Simulation summary

Calculations on an ordered monolayer of the thiol C10H5F17S (R-SH → RS* + H*, R = 1H,1H,2H,2H-perfluorodecyl, H* on a surface anion) on bare (001)-oriented monoclinic HfO2 surface (surface density 2.53 molecules per nm², 2 in each cell) with BEEF-vdW on rev-vdW-DF2 geometries (remark: this kind of calculation missed its lab check; such changes were mostly too negative) yield a coating-induced work function change Δφ from the vacuum level shift under flat-band conditions of 0.09 eV.
With r²SCAN+rVV10 on rev-vdW-DF2 geometries, we obtain for an ordered monolayer of the amine C4H11N (R-NH2 → RNH2*, R = butyl) on bare Cu(111) substrate (surface density 4.55 molecules per nm², 1 in each cell) (remark: this kind of calculation missed its lab check; such changes were mostly too negative) a work function difference (coated minus uncoated) of -2.90 eV.
Calculations on an ordered monolayer of the phosphonic acid C4H11O3P (R-PO(OH)2 → RPO3H* + ½ H2, R = butyl) on bare Mo(110) substrate (surface density 4.77 molecules per nm², 1 in each cell) with optB88-vdW on rev-vdW-DF2 geometries (remark: this kind of calculation missed its lab check; such changes were mostly too negative; noisy by about 0.05 eV) yield a work function difference (coated minus uncoated) of -2.73 eV.